At the DFT-PBE level, La3LuO6 (space group No. 6) (sheared by +3.6% between the [001] and [010] axes) shows an average nearest-neighbor distance ⟨dNN⟩ of 2.294 angstrom, a shortest Lu–neighbor distance in the first coordination shell of 2.154 angstrom and a maximum first-shell bond length around lutetium of 2.429 angstrom.
At the DFT-PBEsol level, CuGaW2O8 (space group P2) (+1.5% biaxial strain in the (100) plane, other dimensions held) shows an average nearest-neighbor distance ⟨dNN⟩ of 1.900 angstrom, a shortest Cu–neighbor distance in the first coordination shell of 2.079 angstrom and a maximum first-shell bond length around copper of 2.222 angstrom.
According to DFT-PBE, InAlS3 (space group R3c) (+3% shear strain between [11-20] and [0001]) has an average nearest-neighbor distance ⟨dNN⟩ of 2.439 angstrom, a shortest S–neighbor distance in the first coordination shell of 2.396 angstrom and a maximum first-shell bond length around sulfur of 2.751 angstrom.
According to DFT-PBEsol, Ba2LiScO4 (space group No. 123) ((001) biaxial strain, ε∥ = +1%, ε⊥ = 0) has an average nearest-neighbor distance ⟨dNN⟩ of 2.133 angstrom, a shortest O–neighbor distance in the first coordination shell of 1.778 angstrom and a maximum first-shell bond length around oxygen of 2.075 angstrom.
At the DFT-PBE level, Heusler TiCo2Mn (space group No. 225) (sheared by +1.2% between the [110] and [001] axes) shows an average nearest-neighbor distance ⟨dNN⟩ of 2.514 angstrom, a shortest Co–neighbor distance in the first coordination shell of 2.514 angstrom and a maximum first-shell bond length around cobalt of 2.543 angstrom.
According to rVV10, Ge2C3 (space group No. 166) (at the lattice parameters of Si2C3) has an average nearest-neighbor distance ⟨dNN⟩ of 1.759 angstrom and an average distance from the Ge site to its first coordination shell of 2.029 angstrom.
According to DFT-PBEsol, a sheet of NbO2 has an average nearest-neighbor distance ⟨dNN⟩ of 2.063 angstrom, a geometric thickness (center to center of the outermost atoms) of 2.338 angstrom, an a of 2.945 angstrom and a ⟨dNN⟩ (Nb site, 6-fold coordination) of 2.063 angstrom.
At the PBE+D3(BJ) level, 1T-SnSe2 (space group No. 164) (-2.25% [1-100] uniaxial strain, lateral dimensions fixed) shows an average nearest-neighbor distance ⟨dNN⟩ of 2.703 angstrom, a shortest Se–neighbor distance in the first coordination shell of 2.703 angstrom and a maximum first-shell bond length around selenium of 2.726 angstrom.
According to DFT-PBEsol, B2 CoAl (space group Pm-3m) (+4.5% uniaxial strain along [111], other dimensions held) has an average nearest-neighbor distance ⟨dNN⟩ of 2.457 angstrom, a shortest Al–neighbor distance in the first coordination shell of 2.457 angstrom and a maximum first-shell bond length around aluminum of 2.555 angstrom.
At the DFT-PBE level, LiMn2N2F2 (space group Cm) (+1% biaxial strain in the (001) plane, other dimensions held) (remark: not the ground state) shows an average nearest-neighbor distance ⟨dNN⟩ of 1.889 angstrom, a shortest N–neighbor distance in the first coordination shell of 1.789 angstrom and a maximum first-shell bond length around nitrogen of 2.134 angstrom.
According to DFT-PBEsol, InCuNiSn (space group No. 216) (at the lattice parameters of AuCuNiSn) has an average nearest-neighbor distance ⟨dNN⟩ of 2.698 angstrom and a ⟨dNN⟩ (In site, 8-fold coordination) of 2.698 angstrom.
According to DFT-PBEsol, CaHf2Pb2 (space group P4/nmm) (on the lattice of CaTi2Pb2) has an average nearest-neighbor distance ⟨dNN⟩ of 2.896 angstrom and an average distance from the Hf site to its first coordination shell of 2.950 angstrom.